Simulation summary

| formula | space group | theory | result |
|---|---|---|---|
| Ti7Ru4Cu4 | I4/mmm | DFT (r2SCAN) | atomic volume 14.1 Å3/atom |
| ScMg7 | Im-3m | DFT (r2SCAN) | formation energy 0.00 eV per atom |
| Th4NbMoC4 | Cm | DFT (r2SCAN) | energy above the convex hull of competing phases 78 meV atom⁻¹; total density of states (TDOS) at E_F 0.62 per eV per atom |
| Tl2MgSe2 | P-3m1 | DFT (r2SCAN) | calculated E_g 0.51 eV |